Task: estimate the HSE06 on r2SCAN+rVV10 geometries result for polar orthorhombic (Pca21) ZrO2 with Gd on 12.5% of the cation sites and compensating vacancies on 3.12% of the O sites (clamped to the polar phase's (111) plane at +2% biaxial strain, in its own lowest orientation, one quasi-random Zr28Gd4O62 cell) (remark: not checked against measurements; the polar phase is strongly distorted; a more distorted form of the stress-free polar phase is lower; the best-oriented polar phase is strongly distorted; 4f levels left out).
Answer: highest filled level relative to the polar Pca21 film's (aligned at the anions) 0.00 eV and lowest empty level relative to the polar Pca21 film's (aligned at the anions) 0.00 eV

Q: What does HSE06 on r2SCAN+rVV10 geometries give for polar orthorhombic (Pca21) HfO2 with Ti on 12.5% of the cation sites (clamped to the polar phase's (001) plane at 0% biaxial strain, in its own lowest orientation, one quasi-random Hf28Ti4O64 cell) (remark: not checked against measurements)?
A: The highest filled level relative to the polar Pca21 film's (aligned at the anions) is 0.00 eV and the lowest empty level relative to the polar Pca21 film's (aligned at the anions) is 0.00 eV.

Q: What does HSE06 on r2SCAN+rVV10 geometries give for antipolar orthorhombic Pbca ZrO2 (clamped to the polar phase's (011) plane at +1% biaxial strain, in its own lowest orientation) (remark: not checked against measurements)?
A: The highest filled level relative to the polar Pca21 film's (aligned at the anions) is -0.11 eV and the lowest empty level relative to the polar Pca21 film's (aligned at the anions) is -0.16 eV.

Q: What does HSE06 on r2SCAN+rVV10 geometries give for polar Pca2₁ HfO2 containing Ca on 6.25% of cation sites together with compensating O-site vacancies on 3.12% of O sites (clamped to the polar phase's (111) plane at +2% biaxial strain, in its own lowest orientation, one quasi-random Hf30Ca2O62 cell) (remark: not checked against measurements)?
A: The highest filled level relative to the polar Pca21 film's (aligned at the anions) is 0.00 eV and the lowest empty level relative to the polar Pca21 film's (aligned at the anions) is 0.00 eV.